| crystal | symmetry | system | method | remark | result |
|---|---|---|---|---|---|
| diamond cubic Si | Fd-3m, No. 227 | interstitial F atom complexed with an interstitial H atom, ground-state configuration in each charge state | HSE06 | - | lowest principal value of the force dipole tensor at defect charge q = 0 (positive when it dilates the crystal) 5.6 eV; intermediate eigenvalue of the elastic dipole tensor in charge state 0 (positive for lattice expansion) 5.6 eV; highest principal component of the elastic dipole tensor, P_max (charge state 0, positive for expansion of the host) 16.7 eV |
| InGaZnO4 with an amorphous structure | - | O atom (neighbours Ga at 1.84 Å (which has 4 O), Zn at 2.03 Å (4 O), Ga at 2.11 Å (6 O), Zn at 2.26 Å (5 O); 2.31 Å from the defect) at interstitial H (charge 0; as H on metal; nearest metals Zn at 1.8 Å, Ga at 2.5 Å, Ga at 2.6 Å, Ga at 2.8 Å and Zn at 2.9 Å) | HSE06 on r²SCAN geometries | a learned potential made the glass; the structure isn't a minimum in HSE06; this form is never the stable one in HSE06 | isotropic hyperfine interaction constant of the ¹⁷O nucleus -31.4 MHz; ¹⁷O HFC tensor principal value of least magnitude -9.4 MHz; principal ¹⁷O HFCC (middle in magnitude) -9.6 MHz; principal ¹⁷O hyperfine coupling constant of largest magnitude -75.2 MHz |
| Ca-doped polar orthorhombic Hf0.5Zr0.5O2 (Pca2₁) with Ca on 6.25% of cation sites and charge-compensating vacancies on 3.12% of O sites | - | (111) layer strained biaxially by -2%, random alloy modelled by a single Hf15Zr15Ca2O62 SQS, no domain walls, long axis as 1 and polarization direction as 3, fluorite taken as the nonpolar reference | LDA | not checked against measurements | piezoelectric coefficient e33 -2.06 C m⁻²; piezoelectric coefficient e31 -0.06 C m⁻²; piezoelectric coefficient e32 -1.95 C m⁻²; piezoelectric coefficient e15 0.01 C m⁻²; piezoelectric coefficient e24 0.70 C m⁻² |
| amorphous In-Zn oxide (In:Zn = 1:1) | - | Zn atom (bonded to 5 O; 3.79 Å from the defect) at an O vacancy holding two H (charge +2; as one H on metal and a hydroxyl; the missing O was bonded to 3 In and 1 Zn; nearest metals Zn at 1.9 Å, In at 2.2 Å, In at 2.2 Å, In at 2.7 Å and Zn at 3.3 Å) | r2SCAN | not checked against measurements; a learned potential made the glass; the structure isn't a minimum in HSE06; without the cell's charged background, about 0.2 eV higher per unit of positive charge; with the core hole its sign may differ | initial-state contribution to the Zn 1s binding energy shift from the average over Zn atoms in the defect-free film 0.19 eV; initial-state contribution to the Zn 1s binding energy shift, referenced to the same atom with no defect present 0.36 eV |